{"compound": "Y7Ga16Sb", "space_group": "Cm", "system": "(001) surface", "method": "r2SCAN", "surface energy per unit area [J/m2]": 1.1}